Computed values

Sc₄CSe in C2/c was studied in r2SCAN, where its worst-axis resistivity scaling figure of merit ρ0 × λ equals 52.8 ×10⁻¹⁶ Ω m² and its spin polarization P of the electric current equals -4 %. SrPt2SbAs in P4/nmm was studied in r2SCAN, where its worst-axis resistivity scaling figure of merit ρ0 × λ equals 53.4 ×10⁻¹⁶ Ω m². Within r2SCAN, CaScZrIr₂ in I-4m2 is found to have a worst-axis resistivity scaling figure of merit ρ0 × λ of 27.5 ×10⁻¹⁶ Ω m². Ni6Ge2B in P-62m was studied in r2SCAN, where its worst-axis resistivity scaling figure of merit ρ0 × λ equals 13.7 ×10⁻¹⁶ Ω m². FeCo₃Al₄ in P4/mmm was studied in r2SCAN, where its worst-axis resistivity scaling figure of merit ρ0 × λ equals 23.3 ×10⁻¹⁶ Ω m². Pd₂Pt₃B₂ in C2/m was studied in r2SCAN, where its worst-axis resistivity scaling figure of merit ρ0 × λ equals 14.0 ×10⁻¹⁶ Ω m². Y in Fmm2 was studied in r2SCAN, where its worst-axis resistivity scaling figure of merit ρ0 × λ equals 334 ×10⁻¹⁶ Ω m². Within r2SCAN, Zr₂RhIn in P4/mmm is found to have a worst-axis resistivity scaling figure of merit ρ0 × λ of 16.1 ×10⁻¹⁶ Ω m².